First-principles data

IrRu7 (Fm-3m), +2.25% shear strain between [110] and [001] / DFT-LDA / density of states within about 0.2 eV of the Fermi energy: 1.009 states/eV per atom
CrRu2Ir6 intermetallic (#12), -0.8% biaxial strain in the (001) plane / DFT-LDA / density of states within about 0.2 eV of the Fermi energy: 0.905 states/eV per atom
In4NAs2Sb (R3m), -1% uniaxial strain along [0001] / TASK / density of states within about 0.2 eV of the Fermi energy: 0.097 states/eV per atom
AuSn2Te3 (gold tin telluride) (#71) / DFT (PBEsol) / density of states within about 0.2 eV of the Fermi energy: 0.398 states/eV per atom